Computed values

When trigonal CsTlIrF6 (space group P312, trigonal) is calculated with DFT (r2SCAN), the cesium electric field gradient (Vzz) is 0.26 ×10²¹ V/m², the Cs NQCC (absolute value) is 0.021 MHz and the highest NQR transition frequency for Cs is 0.005 MHz.
When monoclinic IrSbSe4 (space group C2/m, monoclinic) is calculated with r2SCAN+rVV10, the iridium electric field gradient (Vzz) is 6.51 ×10²¹ V/m², the EFG asymmetry (Ir) is 0.55, the Ir NQCC (absolute value) is 128 MHz and the highest NQR transition frequency for Ir is 67.4 MHz.
When rhombohedral K3Ba3IrO8 (space group R-3m, rhombohedral) is calculated with DFT (r2SCAN), the iridium electric field gradient (Vzz) is 1.90 ×10²¹ V/m², the EFG asymmetry (Ir) is 0.00, the Ir NQCC (absolute value) is 37.5 MHz and the highest NQR transition frequency for Ir is 18.8 MHz.
We ran DFT (r2SCAN) on orthorhombic Mg8Ir2Sn (space group Immm, orthorhombic) and found that its iridium electric field gradient (Vzz) is -9.82 ×10²¹ V/m², its EFG asymmetry (Ir) is 0.26, its Ir NQCC (absolute value) is 194 MHz and its highest NQR transition frequency for Ir is 97.9 MHz.
When Y2NiIr3 (space group R-3m) is calculated with DFT (r2SCAN), the iridium electric field gradient (Vzz) is -23.6 ×10²¹ V/m², the EFG asymmetry (Ir) is 0.59, the Ir NQCC (absolute value) is 465 MHz and the highest NQR transition frequency for Ir is 246 MHz.
When monoclinic AuSc4SeS2 (space group P2/m, monoclinic) is calculated with DFT (r2SCAN), the gold electric field gradient (Vzz) is -23.2 ×10²¹ V/m², the EFG asymmetry (Au) is 0.65, the Au NQCC (absolute value) is 307 MHz and the highest NQR transition frequency for Au is 164 MHz.
When CaAgAu (space group Pnma) is calculated with DFT (r2SCAN), the gold electric field gradient (Vzz) is 18.3 ×10²¹ V/m², the EFG asymmetry (Au) is 0.99, the Au NQCC (absolute value) is 242 MHz and the highest NQR transition frequency for Au is 140 MHz.
We ran DFT (r2SCAN) on tetragonal BaCa2MgCu (space group P4/mmm, tetragonal) and found that its calcium electric field gradient (Vzz) is -4.33 ×10²¹ V/m², its EFG asymmetry (Ca) is 0.08, its Ca NQCC (absolute value) is 4.28 MHz and its highest NQR transition frequency for Ca is 0.916 MHz.
When tetragonal CoIrSi (space group P4/nmm, tetragonal) is calculated with DFT (r2SCAN), the iridium electric field gradient (Vzz) is -16.5 ×10²¹ V/m² and the EFG asymmetry (Ir) is 0.00.
When tetragonal NiPtCu (space group P4/nmm, tetragonal) is calculated with DFT (r2SCAN), the platinum electric field gradient (Vzz) is 7.11 ×10²¹ V/m² and the EFG asymmetry (Pt) is 0.00.
When orthorhombic AuCrSnSe3 (space group Cmcm, orthorhombic) is calculated with DFT (r2SCAN), the gold electric field gradient (Vzz) is -35.8 ×10²¹ V/m², the EFG asymmetry (Au) is 0.07, the Au NQCC (absolute value) is 473 MHz and the highest NQR transition frequency for Au is 237 MHz.
When Sc2PtGa2 (space group P4/mbm) is calculated with DFT (r2SCAN), the platinum electric field gradient (Vzz) is 23.2 ×10²¹ V/m² and the EFG asymmetry (Pt) is 0.00.
When monoclinic La2HgC2 (space group C2/c, monoclinic) is calculated with DFT (r2SCAN), the mercury electric field gradient (Vzz) is 14.6 ×10²¹ V/m² and the EFG asymmetry (Hg) is 0.02.
When orthorhombic HoIrGe (space group Pnma, orthorhombic) is calculated with DFT (r2SCAN), the iridium electric field gradient (Vzz) is 14.0 ×10²¹ V/m², the EFG asymmetry (Ir) is 0.92, the Ir NQCC (absolute value) is 275 MHz and the highest NQR transition frequency for Ir is 156 MHz.
We ran DFT (r2SCAN) on tetragonal Zr3Ir (space group I-42m, tetragonal) and found that its iridium electric field gradient (Vzz) is 23.4 ×10²¹ V/m², its EFG asymmetry (Ir) is 0.79, its Ir NQCC (absolute value) is 462 MHz and its highest NQR transition frequency for Ir is 254 MHz.
We ran DFT (r2SCAN) on monoclinic Mg2AuGa2 (space group C2/m, monoclinic) and found that its gold electric field gradient (Vzz) is -13.7 ×10²¹ V/m², its EFG asymmetry (Au) is 0.47, its Au NQCC (absolute value) is 181 MHz and its highest NQR transition frequency for Au is 93.8 MHz.
We ran DFT (r2SCAN) on monoclinic Y6Rh2O (space group P2_1/c, monoclinic) and found that its rhodium electric field gradient (Vzz) is 10.8 ×10²¹ V/m², its EFG asymmetry (Rh) is 0.35, its oxygen electric field gradient (Vzz) is -1.06 ×10²¹ V/m², its EFG asymmetry (O) is 0.76, its O NQCC (absolute value) is 0.657 MHz and its highest NQR transition frequency for O is 0.181 MHz.
We ran DFT (r2SCAN) on monoclinic Ba2Ca3Pt2 (space group C2/m, monoclinic) and found that its platinum electric field gradient (Vzz) is -11.4 ×10²¹ V/m² and its EFG asymmetry (Pt) is 0.96.
We ran DFT (r2SCAN) on Ni5Ir4Si4 (space group I4/m) and found that its iridium electric field gradient (Vzz) is -8.56 ×10²¹ V/m², its EFG asymmetry (Ir) is 0.77, its Ir NQCC (absolute value) is 169 MHz and its highest NQR transition frequency for Ir is 92.4 MHz.
We ran DFT (r2SCAN) on trigonal SrScIrO6 (space group P312, trigonal) and found that its iridium electric field gradient (Vzz) is 2.22 ×10²¹ V/m², its EFG asymmetry (Ir) is 0.00, its Ir NQCC (absolute value) is 43.7 MHz and its highest NQR transition frequency for Ir is 21.9 MHz.
We ran r2SCAN+rVV10 on monoclinic HgCdIn2I4 (space group C2/m, monoclinic) and found that its mercury electric field gradient (Vzz) is 6.17 ×10²¹ V/m², its EFG asymmetry (Hg) is 0.52, its Hg NQCC (absolute value) is 57.8 MHz and its highest NQR transition frequency for Hg is 30.2 MHz.
We ran DFT (r2SCAN) on monoclinic Mo3Rh6Pt (space group P2_1/m, monoclinic) and found that its platinum electric field gradient (Vzz) is 3.47 ×10²¹ V/m² and its EFG asymmetry (Pt) is 0.05.
When tetragonal Hf2Fe2Ir2ZnAl (space group P-4m2, tetragonal) is calculated with DFT (r2SCAN), the iridium electric field gradient (Vzz) is 3.25 ×10²¹ V/m², the EFG asymmetry (Ir) is 0.38, the Ir NQCC (absolute value) is 64.1 MHz and the highest NQR transition frequency for Ir is 32.8 MHz.
We ran DFT (r2SCAN) on Co4Ni15Al (space group P4/mmm) and found that its aluminum electric field gradient (Vzz) is -0.11 ×10²¹ V/m², its EFG asymmetry (Al) is 0.00, its Al NQCC (absolute value) is 0.397 MHz and its highest NQR transition frequency for Al is 0.119 MHz.